- CH3CH2OH* + F* → CH3CH2O* + HF* on Rh(111): harmonic transition-state theory on r2SCAN+rVV10//rev-vdW-DF2 (remark: the same calculation in rev-vdW-DF2 missed its lab check on barriers; a lower minimum lies just before the saddle; the slab's lower magnetic state isn't used) log₁₀(k_1/s⁻¹), forward step, per site with θ = 1 for each adsorbed reactant, T = 200 °C 11.6, log₁₀(k_1/s⁻¹), forward step, per site with θ = 1 for each adsorbed reactant, T = 300 °C 11.9, log₁₀(k_1/s⁻¹), forward step, per site with θ = 1 for each adsorbed reactant, T = 400 °C 12.2
- an isolated pair of neutral O and Au atoms, lowest electronic state found, head-on collision, by centre-of-mass energy: scalar-relativistic Hartree-Fock (remark: not checked against measurements) closest-approach distance at 1000 eV 0.4942 angstrom, closest-approach distance at 3000 eV 0.3338 angstrom